First-principles data

At the r2SCAN level, Ac3Ru2O10 in C2/m, No. 12 shows an absolute local spin moment on Ru including SOC of 0.96 μB.
At the r2SCAN+U level, CrIrSbO6 in P42nm shows an absolute local spin moment on Cr including SOC of 2.38 μB, an absolute local spin moment on Ir including SOC of 0.38 μB and a net spin moment with SOC of 2.07 μB per formula unit.
According to r2SCAN+U, NaCa2PuBr8 in P2/m, No. 10 has an absolute local spin moment on Pu including SOC of 4.64 μB and a net spin moment with SOC of 4.85 μB per formula unit.
According to r2SCAN, UTaN2 in Pnma, No. 62 has an absolute local spin moment on U including SOC of 1.15 μB.
At the r2SCAN level, Ag3Mn(IO3)6 in P-1, No. 2 shows an absolute local spin moment on Mn including SOC of 3.30 μB and a net spin moment with SOC of 4.00 μB per formula unit.
According to r2SCAN+U, Ce4WO10 in I4/m, No. 87 has an absolute local spin moment on W including SOC of 1.12 μB and a net spin moment with SOC of 1.97 μB per formula unit.
According to r2SCAN+U, KTlWF6 in P-31c, No. 163 has an absolute local spin moment on W including SOC of 0.92 μB and a net spin moment with SOC of 1.92 μB per formula unit.
At the r2SCAN+rVV10 level, FrVTe2 in C2/c shows an absolute local spin moment on V including SOC of 1.98 μB and a net spin moment with SOC of 2.01 μB per formula unit.
According to r2SCAN, Am2ReO5 in I4/m, No. 87 has an absolute local spin moment on Am including SOC of 5.19 μB.
According to r2SCAN, Na4FeU3N8 in C2/m, No. 12 has an absolute local spin moment on Fe including SOC of 3.30 μB.
According to r2SCAN, Ba3Cu2PuO9 in C2/m, No. 12 has an absolute local spin moment on Cu including SOC of 0.58 μB and an absolute local spin moment on Pu including SOC of 1.20 μB.
According to r2SCAN+U, TlCuAlF6 in C2, No. 5 has an absolute local spin moment on Cu including SOC of 0.81 μB and a net spin moment with SOC of 1.00 μB per formula unit.
According to r2SCAN+rVV10, KAgPu2Cl8 in P2/m, No. 10 has an absolute local spin moment on Pu including SOC of 4.52 μB.
At the r2SCAN level, PuSn3 in Pm-3m, No. 221 shows an absolute local spin moment on Pu including SOC of 5.00 μB.
At the r2SCAN level, K2Pd2NpS4 in C2/m, No. 12 shows an absolute local spin moment on Np including SOC of 2.83 μB.
According to r2SCAN, ScHfGa2 in P4/mmm, No. 123 has an absolute local spin moment on Sc including SOC of 0.31 μB and a net spin moment with SOC of 0.37 μB per formula unit.